First-principles data

r2SCAN run on Ca8Au3Si12 (calcium gold silicide) (Amm2) finished: enthalpy of formation = -0.62 eV/atom
r2SCAN run on Zr-Co-Al compound Zr2CoAl3 (P63/mmc) finished: bulk elastic modulus = 128 GPa